Simulation summary

1. Ni8Ge3Si5 in Pm, biaxial ε_∥ = -2.25%, (001) plane: PBE theoretical band gap 0.0 eV
2. TlRbH2 in P4/mmm, at the lattice parameters of CsRbH2: HSE06 theoretical band gap 1.1 eV
3. Mg2SSe in P3m1, at 1 gigapascals: HSE06@PBE theoretical band gap 3.8 eV
4. Ge2SbAlTe5 in P3m1, at 1.5 gigapascals: rVV10 theoretical band gap 0.0 eV